First-principles data

## tungsten monoboride (C2/c), Cl substituting for B, 1 in every 14 substituted
HSEsol results
DOS within ~0.4 eV of EF: 0.278 states/eV per atom